First-principles data

With LDA+SOC, we obtain for monoclinic wolframite-type copper tungstate (P2/c) (remark: not the ground state) a calculated E$_{gap}$ of 0.0 eV. Experiment gives CuWO4 (P-1) a band gap of 2.25 eV.
Calculations on Ga3BP4 (P-4m2) with DFT (PBEsol) yield a calculated E$_{gap}$ of 0.5 eV.
With HSE06 hybrid DFT, we obtain for tetragonal ordered Ga$_{0.75}$Al$_{0.25}$N (I-42m) (uniaxially strained by -1.5% along [001]) a calculated E$_{gap}$ of 3.6 eV. In experiments on Ga0.75Al0.25N (alloy), the optical gap is 4.2 eV (film, nanostructure, 10 K, approximate absorption edge, waveguide layer in GaN quantum dot heterostructure, photoluminescence excitation).
Calculations on tetragonal SrLa (P4/nmm) (cell parameters taken from CaLa) with WC yield a calculated E$_{gap}$ of 0.0 eV.
With HSE06 hybrid DFT, we obtain for TiP-type molybdenum monocarbide (cell parameters taken from MoN) a calculated E$_{gap}$ of 0.0 eV. Experimentally, unstrained MoC (phase not stated) has a band gap of 0 eV (a metal, no gap).
Calculations on tetragonal PdNi$_{2}$Cd$_{3}$ (P4/mmm) with AM05 (remark: doubtful: it relaxed to a cell whose proportions differ from the given one's by over 8%) yield a calculated E$_{gap}$ of 0.0 eV.
With evGW0@PBEsol, we obtain for rhombohedral GaAl$_{3}$PAs$_{3}$ (R3m) a calculated E$_{gap}$ of 2.0 eV.
With HSE06 hybrid DFT, we obtain for hexagonal scandium oxysulfide (P6$_{3}$/mmc) a calculated E$_{gap}$ of 3.2 eV.
Calculations on trigonal Y$_{3}$ScC$_{2}$S$_{2}$ (P3m1) with DFT (PBEsol) yield a calculated E$_{gap}$ of 0.0 eV.
Calculations on orthorhombic Pb$_{3}$Ge$_{2}$Sn (Imm2) with HISS yield a calculated E$_{gap}$ of 0.0 eV.
Calculations on trigonal InGaNAs (P3m1) with optB88-vdW yield a calculated E$_{gap}$ of 0.0 eV.
Calculations on orthorhombic Ca$_{2}$Au (Cmce) (uniaxially strained by +1% along [100]) with BLYP yield a calculated E$_{gap}$ of 0.0 eV.